Computed values

ZrSSe (P63mc), on the lattice of SnSSe | TASK | theoretical minimum direct band gap: 1.981 eV
N2Se3O (Cc) | HSEsol | theoretical minimum direct band gap: 2.368 eV
Ag2BiS4Sc (P2/m) | PBEsol | theoretical minimum direct band gap: 1.193 eV
Al4As2GaSb3 (I-4m2) | PBEsol+D3(BJ) | theoretical minimum direct band gap: 1.020 eV
LiNb2O12Sr4Ta (I4/mmm) | MN15 | theoretical minimum direct band gap: 6.067 eV
K2O4PTl (Imm2), (001)-plane biaxial strain: -0.75% | r2SCAN | theoretical minimum direct band gap: 4.232 eV
IrKS2 (R-3m) | SCAN | theoretical minimum direct band gap: 1.768 eV
CS14 (R-3m), at 0.5 GPa | DD-RSH-CAM | theoretical minimum direct band gap: 4.617 eV
CH6F6N3As (R-3m) | LDA | theoretical minimum direct band gap: 3.018 eV
Au4Ba2S5SeSn2Te2 (P1) | HSE06 | theoretical minimum direct band gap: 1.433 eV
Ag2CdGeTe3Se (Cm) | evGW0@r²SCAN | theoretical minimum direct band gap: 0.385 eV
AuGeInS2Se2 (C2), uniaxial [100] strain of +1.6%, laterally clamped | PBEsol0 | theoretical minimum direct band gap: 2.296 eV